First-principles data

- Fe1 In2 Ni5 Pt8 [#69]: r2SCAN+rVV10 (remark: doubtful: it includes the strain energy of another functional's geometry) enthalpy of mixing ΔH<sub>mix</sub> from the Pmmm end members Fe<sub>3</sub>Pt<sub>4</sub>In and Ni<sub>3</sub>Pt<sub>4</sub>In -30.59 meV/atom